First-principles data

compound; space group; functional; result
CsBrF2; No. 194; CAM-B3LYP+SOC; computed E_gap 7.94 eV
LaYSbC2; No. 107; r²SCAN; "ρ 5.769 g/cm^3; average nearest-neighbor distance 2.613 Å; unit-cell parameter a 3.689 Å; lattice parameter c 15.81 Å; average distance from the C site to its 4 nearest neighbors 2.434 Å"